{"compound": "Ba2BiSbO6", "space_group": "R-3", "method": "r2SCAN", "formation energy [eV/atom]": -2.24}
{"compound": "AgGaI4", "space_group": "I-4", "method": "r2SCAN", "formation energy [eV/atom]": -0.52}
{"compound": "Y2Br3", "space_group": "C2/m", "method": "r²SCAN+rVV10", "formation energy [eV/atom]": -1.76}
{"compound": "WMn2B2", "space_group": "Pmc21", "method": "r2SCAN", "formation energy [eV/atom]": -0.39}
{"compound": "AgFeBr4", "space_group": "P-42c", "method": "r²SCAN+U", "formation energy [eV/atom]": -0.59}
{"compound": "TaWC2", "space_group": "R-3m", "method": "PBE", "formation energy [eV/atom]": -0.16}
{"compound": "Cs2PbZnF6", "space_group": "Fm-3m", "method": "PBE0", "formation energy [eV/atom]": -2.62}
{"compound": "HgBrCl", "space_group": "Cmc21", "method": "r²SCAN+rVV10", "formation energy [eV/atom]": -0.69}